## hydroxylated m-HfO2(001) (7.6 μ-OH per nm²), band of the antisymmetric Hf-O stretch of OH bonded to two Hf (one mode per cell) at the reacting site after the step O-H* + O-MoO2Cl* → (O)2MoO2* + HCl (earlier: MoO2Cl2 binds at O-H and loses Cl as HCl), simulation cell of 1.1 nm²
GGA-PBEsol results
remark: the product may have lower forms
average bond length for the stretching mode: 2.037 Å

## cobalt disilicide(210) [Fm-3m, cubic], fluorite lattice, 15.4 Å thick slab, relaxed 1×1 supercell, fracture between layers 0.59 Å apart, one surface ending in Co and the other in Si, the Co site 1.22 Å under the outermost atom of the Co-ended surface
r2SCAN meta-GGA results
remark: r2SCAN probably overstates the clean faces' magnetism
vertical shift from the bulk lattice site (positive towards the vacuum): -1.71 Å
in-plane shift Δr∥ from the bulk lattice site: 0.86 Å
Bader charge: -0.54 e
minimum Co-Si distance: 2.198 Å

## amorphous In-Ga-Zn-O (In:Ga:Zn = 2:1:1), In atom (neighbours O at 2.13, 2.19, 2.20, 2.23 and 2.25 Å; H at 1.79 Å; nearest metal In at 2.93 Å; 1.79 Å from the defect) at an O vacancy holding two H (charge 0; as two H on metals; the missing O was bonded to 1 In, 2 Ga and 1 Zn; nearest metals Ga at 1.7 Å, Zn at 1.8 Å, In at 2.2 Å, Ga at 3.1 Å and In at 3.7 Å)
HSE06 ΔSCF on r²SCAN geometries results
remark: not checked against measurements; a learned potential made the glass
In 3d XPS binding energy shift vs. the mean over In atoms in the defect-free film: -0.14 eV

## initially bare GaAs(110), after adsorbing 5.9 H per nm², removal of one surface atom as GaH3(g), 1.35 nm² cell
RPBE//r²SCAN+rVV10 results
remark: not checked against measurements; an upper bound
ΔE_removal at the most favorable site found, with any ligands drawn from the surface: 2.55 eV